| crystal | symmetry | case | method | result |
|---|---|---|---|---|
| BiTa3O9 | P21/m | - | r2SCAN meta-GGA | incompressibility 121 GPa |
| CaHfO3 | R-3 | (10-14) surface | r2SCAN meta-GGA | surface energy σ 1.13 J/m² |
| K2SrCu4O8 | Immm | - | r2SCAN meta-GGA | net spin moment 0.00 μB per atom |
| Ca2RuN2 | I4/mmm | - | r2SCAN meta-GGA | density 4.36 g/cc; formation energy with respect to competing phases 109 meV per atom; cohesion energy 4.72 eV atom⁻¹; D(EF) 0.42 per eV per atom |
| Sc3SbS6 | P-3 | - | r2SCAN meta-GGA | ion-clamped dielectric constant (r²SCAN) 7.93 |
| Sc2Mo3Si4 | Pnma | - | r2SCAN meta-GGA | incompressibility 178 GPa |
| B6N5 | C2/m | - | r2SCAN meta-GGA | net spin moment 0.00 μB per atom |
| tetragonal WSi2 | I4/mmm | (110) surface | r2SCAN meta-GGA | surface energy σ 2.44 J/m² |